Computed values

r²SCAN+U predicts that trigonal Fe3B7O13I boracite has a formation energy per atom of -2.34 eV per atom.
r²SCAN predicts that BaMg2V2O8 (I41/acd) has a NN V–O separation of 1.70 Å, a NN Mg–O separation of 2.06 Å and a NN Ba–O separation of 2.75 Å.
r²SCAN+rVV10 gives TlAuPuSe3 (Cmcm) a valence-band effective DOS at 300 K of 4.1e+19 cm^-3, an E(VB) − E(VB−1) in the spin channel of the valence-band maximum of 0.01 eV and a splitting between the highest spin-up and highest spin-down valence states of 0.10 eV.
r²SCAN predicts that Pd4Ca3Si2 (C2/m) has a mean atomic volume of 20.6 Å3/atom.